{"formula": "the reaction Ru(EtCp)(dmpd)* + O* → Ru(CH3C(CH2)CHC(CH2)CH2)(EtCp)* + OH* on Ru(10-15) precovered with 5.9 O per nm²", "case": "1.69 nm² cell, dmpd: 2,4-dimethylpentadienyl", "xc": "harmonic transition-state theory on optB88-vdW//rev-vdW-DF2", "remark": "the same calculation in rev-vdW-DF2 missed its lab check on clean surfaces' barriers; the layer rearranges into a higher form than its reference, and a lower one may exist; the barrier may be far too high, as the path may not begin at the reactant's lowest pose; the search may have missed a lower arrangement of the layer; may be too fast, as any rise to the separated fragments isn't counted", "common logarithm of the rate constant of the forward reaction in s⁻¹ per site, at 200 °C and unit coverages": -12.8, "common logarithm of the rate constant of the forward reaction in s⁻¹ per site, at 300 °C and unit coverages": -8.5, "common logarithm of the rate constant of the forward reaction in s⁻¹ per site, at 400 °C and unit coverages": -5.5}
{"formula": "reaction MoCp2Cl2* + H* → MoCpCl2* + CpH* on Mo(110)", "xc": "harmonic transition-state theory on RPBE//rev-vdW-DF2", "remark": "the barrier may be far too high, as the path may not begin at the reactant's lowest pose; only an estimate, as no saddle converged; further bonds break past the saddle", "common logarithm of the rate constant of the forward reaction in s⁻¹ per site, at 200 °C and unit coverages": 2.8, "common logarithm of the rate constant of the forward reaction in s⁻¹ per site, at 300 °C and unit coverages": 4.6, "common logarithm of the rate constant of the forward reaction in s⁻¹ per site, at 400 °C and unit coverages": 5.8, "base-10 logarithm of the per-site reverse rate constant in s⁻¹ at 300 °C and unit coverages": -12.7}
{"formula": "SiHCl3* → SiCl3* + H* on tetragonal MoSi2(112), Si-terminated, 8.1 CO nm⁻² precoverage", "case": "1.24 nm² cell", "xc": "harmonic transition-state theory on r2SCAN+rVV10//rev-vdW-DF2", "remark": "the same calculation in rev-vdW-DF2 missed its lab check on clean surfaces' barriers; the surface itself rearranges; the layer rearranges into a lower form than its reference; an adsorbed state may be short-lived; the layer has a lower arrangement that the search missed; counts from the reactant's rearranged layer; the top may be too high, as its layer is in a higher form than the reactant's; may include a further rebuilding of the surface; only an estimate, as no saddle converged; may be too fast, as any rise to the separated fragments isn't counted", "log10 of the rate constant of the forward reaction in s⁻¹ at 200 °C": 3.7, "log10 of the rate constant of the forward reaction in s⁻¹ at 300 °C": 5.1, "log10 of the rate constant of the forward reaction in s⁻¹ at 400 °C": 6.1}
{"formula": "bond scission in AlH(CH3)2* to give AlH(CH3)* and CH3* on Al-terminated RuAl(100) with a pre-existing Ru adlayer of 22.3 atoms per nm²", "case": "1.07 nm² cell", "xc": "harmonic transition-state theory on r2SCAN+rVV10//rev-vdW-DF2", "remark": "the same calculation in rev-vdW-DF2 missed its lab check on clean surfaces' barriers; a bond is so stretched that an adsorbate may be little more than its pieces; the program warned about an electronic state; an adsorbed state may be short-lived; it may split as it lands; the layer has a lower arrangement that the search missed; the layer is metastable; further bonds break past the saddle", "log10 of the rate constant of the forward reaction in s⁻¹ at 200 °C": 11.7, "log10 of the rate constant of the forward reaction in s⁻¹ at 300 °C": 11.9, "log10 of the rate constant of the forward reaction in s⁻¹ at 400 °C": 12.1}